Simulation summary

At the r²SCAN+rVV10 level, monoclinic Sn₃O₄F₄ (space group C2/c) shows a V/N of 12.6 Å^3/atom.